diamond cubic silicon, H in an interstitial position complexed with a substitutional C atom, ground-state structure at each charge state q by DD-r²SCAN → lowest principal value of the defect elastic dipole, q = -1, Fermi energy at the valence-band maximum (expansion positive) -14.4 eV, intermediate principal value of the elastic dipole tensor (positive = expansive) for charge state -1, Fermi level at the VBM -14.4 eV, maximum principal elastic dipole, charge -1, E<sub>F</sub> − E<sub>VBM</sub> = 0 (positive for expansion) 6.3 eV
sapphire (alumina), Co substituting for Al, ground-state structure at each charge state q by DFT-r2SCAN (remark: the supercell may bias an open shell's anisotropy; not checked against measurements) → lowest principal value of the defect elastic dipole, q = +1, Fermi energy at the valence-band maximum (expansion positive) -2.2 eV, intermediate principal value of the elastic dipole tensor (positive = expansive) for charge state +1, Fermi level at the VBM -2.2 eV, maximum principal elastic dipole, charge +1, E<sub>F</sub> − E<sub>VBM</sub> = 0 (positive for expansion) 5.2 eV
wurtzite gallium nitride, Re substituting for Ga, ground-state structure at each charge state q by DFT-HSE06 (remark: not checked against measurements) → lowest principal value of the defect elastic dipole, q = +1, Fermi energy at the valence-band maximum (expansion positive) 1.2 eV, intermediate principal value of the elastic dipole tensor (positive = expansive) for charge state +1, Fermi level at the VBM 6.5 eV, maximum principal elastic dipole, charge +1, E<sub>F</sub> − E<sub>VBM</sub> = 0 (positive for expansion) 7.9 eV
bixbyite yttrium oxide, Cu substituting for Y, ground-state structure at each charge state q by DFT-r2SCAN (remark: not checked against measurements) → lowest principal value of the defect elastic dipole, q = -2, Fermi energy at the valence-band maximum (expansion positive) 1.4 eV, intermediate principal value of the elastic dipole tensor (positive = expansive) for charge state -2, Fermi level at the VBM 4.3 eV, maximum principal elastic dipole, charge -2, E<sub>F</sub> − E<sub>VBM</sub> = 0 (positive for expansion) 7.9 eV
hexagonal lanthanum oxide (P-3m1), H in an interstitial position complexed with N substituting for O, ground-state structure at each charge state q by DFT-r2SCAN (remark: the pair may not be bound; not checked against measurements) → lowest principal value of the defect elastic dipole, q = -2, Fermi energy at the valence-band maximum (expansion positive) 2.7 eV, intermediate principal value of the elastic dipole tensor (positive = expansive) for charge state -2, Fermi level at the VBM 9.6 eV, maximum principal elastic dipole, charge -2, E<sub>F</sub> − E<sub>VBM</sub> = 0 (positive for expansion) 9.6 eV
MgO (Fm-3m), B on Mg's site, in its lowest form at each charge by DD-r²SCAN (remark: not checked against measurements) → lowest principal value of the defect elastic dipole, q = -1, Fermi energy at the valence-band maximum (expansion positive) 5.2 eV, intermediate principal value of the elastic dipole tensor (positive = expansive) for charge state -1, Fermi level at the VBM 15.5 eV, maximum principal elastic dipole, charge -1, E<sub>F</sub> − E<sub>VBM</sub> = 0 (positive for expansion) 15.5 eV
cubic diamond (carbon), H in an interstitial position complexed with the vacancy, ground-state structure at each charge state q by DFT-HSE06 → lowest principal value of the defect elastic dipole, q = +1, Fermi energy at the valence-band maximum (expansion positive) 1.3 eV, intermediate principal value of the elastic dipole tensor (positive = expansive) for charge state +1, Fermi level at the VBM 1.4 eV, maximum principal elastic dipole, charge +1, E<sub>F</sub> − E<sub>VBM</sub> = 0 (positive for expansion) 17.0 eV
HZO (Pc), Mn substituting for Hf, atomically ordered alloy, global-minimum geometry for each charge state q by DFT-r2SCAN (remark: the supercell may bias an open shell's anisotropy; not checked against measurements) → lowest principal value of the defect elastic dipole, q = -1, Fermi energy at the valence-band maximum (expansion positive) -7.2 eV, intermediate principal value of the elastic dipole tensor (positive = expansive) for charge state -1, Fermi level at the VBM -4.0 eV, maximum principal elastic dipole, charge -1, E<sub>F</sub> − E<sub>VBM</sub> = 0 (positive for expansion) 3.8 eV
alpha-quartz silica, O vacancy complexed with P substituting for Si, ground-state structure at each charge state q by DD-r²SCAN (remark: not checked against measurements) → lowest principal value of the defect elastic dipole, q = +1, Fermi energy at the valence-band maximum (expansion positive) -12.6 eV, intermediate principal value of the elastic dipole tensor (positive = expansive) for charge state +1, Fermi level at the VBM -3.9 eV, maximum principal elastic dipole, charge +1, E<sub>F</sub> − E<sub>VBM</sub> = 0 (positive for expansion) 0.6 eV
w-aluminum nitride, Si substituting for N, ground-state structure at each charge state q by DFT-HSE06 (remark: not checked against measurements) → lowest principal value of the force dipole tensor at defect charge q = 0 (positive when it dilates the crystal) 19.6 eV, intermediate principal elastic dipole component, charge 0 (sign convention: positive = expansive) 25.2 eV, P<sub>1</sub> in the 0 charge state (elastic dipole principal values ordered P<sub>1</sub> ≥ P<sub>2</sub> ≥ P<sub>3</sub>, positive for dilatation of the crystal) 26.3 eV
beta-Si3N4 (P63/m), C on N's site next to interstitial O, in its lowest form at each charge by DD-r²SCAN (remark: not checked against measurements) → lowest principal value of the defect elastic dipole, q = -1, Fermi energy at the valence-band maximum (expansion positive) -0.5 eV, intermediate principal value of the elastic dipole tensor (positive = expansive) for charge state -1, Fermi level at the VBM 6.9 eV, maximum principal elastic dipole, charge -1, E<sub>F</sub> − E<sub>VBM</sub> = 0 (positive for expansion) 14.5 eV
rutile tin dioxide, Ag substituting for Sn, ground-state structure at each charge state q by DFT-HSE06 (remark: the supercell may bias an open shell's anisotropy; not checked against measurements) → lowest principal value of the defect elastic dipole, q = -1, Fermi energy at the valence-band maximum (expansion positive) 3.6 eV, intermediate principal value of the elastic dipole tensor (positive = expansive) for charge state -1, Fermi level at the VBM 5.6 eV, maximum principal elastic dipole, charge -1, E<sub>F</sub> − E<sub>VBM</sub> = 0 (positive for expansion) 5.8 eV
β-Ga2O3 (C2/m), Os on Ga's site, in its lowest form at each charge by DFT-HSE06 (remark: the supercell may bias an open shell's anisotropy; not checked against measurements) → lowest principal value of the force dipole tensor at defect charge q = 0 (positive when it dilates the crystal) 2.8 eV, intermediate principal elastic dipole component, charge 0 (sign convention: positive = expansive) 5.2 eV, P<sub>1</sub> in the 0 charge state (elastic dipole principal values ordered P<sub>1</sub> ≥ P<sub>2</sub> ≥ P<sub>3</sub>, positive for dilatation of the crystal) 7.1 eV
InGaZnO4 (P2/m), interstitial Na, with its cations ordered, in the lowest form on its migration path by DFT-PBEsol (remark: a rival form or path lies close; not checked against measurements) → lowest principal value of the defect elastic dipole, q = +1, Fermi energy at the valence-band maximum (expansion positive) 9.1 eV, intermediate principal value of the elastic dipole tensor (positive = expansive) for charge state +1, Fermi level at the VBM 10.5 eV, maximum principal elastic dipole, charge +1, E<sub>F</sub> − E<sub>VBM</sub> = 0 (positive for expansion) 13.1 eV
hafnium oxide (Pca2<sub>1</sub>), oxygen divacancy, ground-state structure at each charge state q by DD-r²SCAN (remark: the supercell may bias an open shell's anisotropy; not checked against measurements) → lowest principal value of the defect elastic dipole, q = +1, Fermi energy at the valence-band maximum (expansion positive) -5.2 eV, intermediate principal value of the elastic dipole tensor (positive = expansive) for charge state +1, Fermi level at the VBM -3.6 eV, maximum principal elastic dipole, charge +1, E<sub>F</sub> − E<sub>VBM</sub> = 0 (positive for expansion) -2.6 eV
4H-silicon carbide, Si vacancy complexed with P substituting for Si, in the lowest-energy configuration along its migration path by DFT-PBEsol (remark: a rival form or path lies close; not checked against measurements) → lowest principal value of the defect elastic dipole, q = +1, Fermi energy at the valence-band maximum (expansion positive) -31.9 eV, intermediate principal value of the elastic dipole tensor (positive = expansive) for charge state +1, Fermi level at the VBM -5.7 eV, maximum principal elastic dipole, charge +1, E<sub>F</sub> − E<sub>VBM</sub> = 0 (positive for expansion) -3.4 eV